Calculated properties

cubic In<sub>2</sub>O<sub>3</sub>, (Al<sub>In</sub> + Ga<sub>In</sub>) complex, charge +1, spin 1/2, on the In site with 6 O at a mean 2.18 Å and the In site with 6 O at a mean 2.19 Å, about C1 symmetry, nucleus: In with 6 O at 2.12 to 2.35 Å, 2.35 Å from the atom with the most spin / r²SCAN on HSE06 geometries / quadrupole coupling eQVzz/h of ¹¹⁵In: 170 MHz / net spin on the atom (in its Voronoi cell): -0.004 electrons
GaInO<sub>4</sub>Zn (P2/m, No. 10), (W<sub>In</sub> + Vac<sub>Zn</sub>) complex, Ga and Zn ordered in rows, charge 0, spin 1/2, on the In site with 6 O at a mean 2.19 Å, about C1 symmetry, nucleus: In with 6 O at 2.16 to 2.21 Å, 3.48 Å from the atom with the most spin / PBEsol on HSE06 geometries (remark: sensitive to the k-mesh) / quadrupole coupling eQVzz/h of ¹¹⁵In: 156 MHz / net spin on the atom (in its Voronoi cell): 0.006 electrons